r2SCAN gives Cd3SSeTe [P3m1] (-1.5% biaxial strain in the (0001) plane) a total energy per atom referenced to zero strain of 3.996 meV per atom and an average in-plane normal stress (+ tensile, − compressive) of -1.298 GPa. PET-OMat-S (machine-learned potential) gives a 2D sheet of VOBr (under an in-plane biaxial strain of +1%) a total energy per atom referenced to zero strain of 1.827 meV per atom and an average in-plane stress (tensile positive) of 1.283 N/m. MACE-MPA-0 (machine-learned potential) gives Au7Cu intermetallic [C2/m] ((100) biaxial strain, ε = +3%) a total energy per atom referenced to zero strain of 10.88 meV per atom and an average in-plane normal stress (+ tensile, − compressive) of 3.054 GPa. PET-OMAD-S (machine-learned potential) gives K3NbO8 (potassium niobium oxide) [I-42m] ((110) biaxial strain, ε = +1%) a total energy per atom referenced to zero strain of 0.288 meV per atom and an average in-plane normal stress (+ tensile, − compressive) of 0.314 GPa. PBEsol predicts that In2Al2PBi3 [Pmm2] ((010) biaxial strain, ε = -1.2%) has a total energy per atom referenced to zero strain of 2.471 meV per atom and an average in-plane normal stress (+ tensile, − compressive) of -1.028 GPa. PBEsol predicts that 4H-SiC [P63mc] ((10-10) biaxial strain, ε = -1.5%) (remark: doubtful) has a total energy per atom referenced to zero strain of 8.912 meV per atom. PBE predicts that antifluorite Na2O (+2.4% biaxial strain in (110), no Poisson relaxation) has a total energy per atom referenced to zero strain of 5.779 meV per atom and an average in-plane normal stress (+ tensile, − compressive) of 2.410 GPa. CHGNet 0.3.0+D3(BJ) (machine-learned potential) predicts that ceria (CeO2) [Fm-3m] ((111) biaxial strain, ε = +0.5%) has a total energy per atom referenced to zero strain of 0.345 meV per atom and an average in-plane normal stress (+ tensile, − compressive) of 0.898 GPa. MACE-MPA-0 (machine-learned potential) gives Ag4PdNiSn2 intermetallic [Pm] (+2% biaxial strain in (001), no Poisson relaxation) a total energy per atom referenced to zero strain of 7.726 meV per atom and an average in-plane normal stress (+ tensile, − compressive) of 3.276 GPa. PBEsol+D3(BJ) gives BiSbSTe2 [R3m] ((0001) biaxial strain, ε = +2%) a total energy per atom referenced to zero strain of 5.057 meV per atom and an average in-plane normal stress (+ tensile, − compressive) of 1.482 GPa. SevenNet-0 (machine-learned potential) gives ordered In0.8Ga0.2P0.6Sb0.4 [R3m] (-4.5% biaxial strain in (11-20), no Poisson relaxation) a total energy per atom referenced to zero strain of 40.74 meV per atom and an average in-plane normal stress (+ tensile, − compressive) of -5.389 GPa. PBE+D3(BJ) gives ZrSn3S8 (zirconium tin sulfide) [C2/m] (under uniaxial strain of +1% in the [010] direction) a total energy per atom referenced to zero strain of 0.809 meV per atom and a σ (uniaxial, tension positive) of 1.171 GPa. PET-OMat-S (machine-learned potential) gives Ni4AgCuSn2 intermetallic [R-3m] (under uniaxial strain of +1.6% in the [1-100] direction) a total energy per atom referenced to zero strain of -0.042 meV per atom and a σ (uniaxial, tension positive) of -0.096 GPa. MACE-MPA-0 (machine-learned potential) gives Ru6PdNiSi4 [Pm] (-0.75% biaxial strain in the (001) plane) a total energy per atom referenced to zero strain of 1.371 meV per atom and an average in-plane normal stress (+ tensile, − compressive) of -2.288 GPa. r2SCAN predicts that ordered Ge0.5Si0.5O2 [Cmmm] (under +3% shear between [001] and [010]) has a total energy per atom referenced to zero strain of 4.132 meV per atom and a tangential stress of 5.177 GPa. PET-OMAD-S (machine-learned potential) gives ordered Zr0.25Ti0.75Si0.75Ge0.25 [Pm] (+1.5% biaxial strain in (010), no Poisson relaxation) a total energy per atom referenced to zero strain of 6.698 meV per atom and an average in-plane normal stress (+ tensile, − compressive) of 4.460 GPa. MACE-MPA-0 (machine-learned potential) gives Ga2CuSiN4 [P-6m2] (+2.25% biaxial strain in (0001), no Poisson relaxation) a total energy per atom referenced to zero strain of 15.69 meV per atom and an average in-plane normal stress (+ tensile, − compressive) of 9.969 GPa. GFN1-xTB (tight binding) predicts that CoNi4Si10 (cobalt nickel silicide) [Immm] ((001) biaxial strain, ε = -1.2%) has a total energy per atom referenced to zero strain of 1.623 meV per atom and an average in-plane normal stress (+ tensile, − compressive) of -1.429 GPa. rev-vdW-DF2 predicts that H4SnN2F2 [C2/m] (under +2.25% shear between [001] and [010]) has a total energy per atom referenced to zero strain of 0.072 meV per atom and a tangential stress of 0.098 GPa. PET-OMAD-S (machine-learned potential) predicts that Si [Pm-3m] (+1% biaxial strain in the (111) plane) has a total energy per atom referenced to zero strain of 0.801 meV per atom and an average in-plane normal stress (+ tensile, − compressive) of 0.876 GPa. PBE gives ordered CdS0.5Se0.5 [P-4m2] (+2% axial strain along [100] at fixed cross-section) a total energy per atom referenced to zero strain of 2.086 meV per atom and a σ (uniaxial, tension positive) of 1.466 GPa. r2SCAN+SOC gives ordered SnS0.5Se0.5 [Pmm2] (+2% biaxial strain in (001), no Poisson relaxation) a total energy per atom referenced to zero strain of 7.187 meV per atom and an average in-plane normal stress (+ tensile, − compressive) of 2.154 GPa. CHGNet 0.3.0 (machine-learned potential) gives wurtzite GaP [P63mc] (under uniaxial strain of +0.8% in the [11-20] direction) a total energy per atom referenced to zero strain of 0.166 meV per atom and a σ (uniaxial, tension positive) of 0.372 GPa. PBE predicts that ordered AlTe0.5Se0.25S0.25 [Pm] ((100) biaxial strain, ε = -0.5%) has a total energy per atom referenced to zero strain of 0.236 meV per atom and an average in-plane normal stress (+ tensile, − compressive) of -0.238 GPa. PBEsol gives ordered LiTa0.5Nb0.5O3 [R-3] (+2% axial strain along [11-20] at fixed cross-section) a total energy per atom referenced to zero strain of 3.159 meV per atom and a σ (uniaxial, tension positive) of 5.257 GPa. PBEsol gives InAl3O6 [R3] (-0.75% biaxial strain in the (10-10) plane) a total energy per atom referenced to zero strain of 1.466 meV per atom and an average in-plane normal stress (+ tensile, − compressive) of -3.062 GPa. r2SCAN predicts that Sc2AlN3 (scandium aluminum nitride) [P-3m1] (+2% axial strain along [11-20] at fixed cross-section) has a total energy per atom referenced to zero strain of 5.693 meV per atom and a σ (uniaxial, tension positive) of 8.631 GPa. PET-OMat-S (machine-learned potential) predicts that GeSiN2O [P21] ((100) biaxial strain, ε = +1.5%) has a total energy per atom referenced to zero strain of 4.191 meV per atom and an average in-plane normal stress (+ tensile, − compressive) of 3.359 GPa. PBEsol predicts that α-CsCl [Pm-3m] ((111) biaxial strain, ε = -1%) has a total energy per atom referenced to zero strain of 0.708 meV per atom and an average in-plane normal stress (+ tensile, − compressive) of -0.338 GPa. PBE+D3(BJ) gives ordered In0.75Ga0.25Se0.5S0.5 [R3m] ((0001) biaxial strain, ε = +2%) a total energy per atom referenced to zero strain of 5.238 meV per atom and an average in-plane normal stress (+ tensile, − compressive) of 1.582 GPa. PBEsol predicts that Na3As-type Li3P ((0001) biaxial strain, ε = +1%) has a total energy per atom referenced to zero strain of 1.058 meV per atom and an average in-plane normal stress (+ tensile, − compressive) of 1.175 GPa. MACE-MPA-0 (machine-learned potential) gives Pb2RuNbO6 (lead ruthenium niobium oxide) [P4/mmm] ((001) biaxial strain, ε = +1%) a total energy per atom referenced to zero strain of 2.131 meV per atom and an average in-plane normal stress (+ tensile, − compressive) of 2.485 GPa.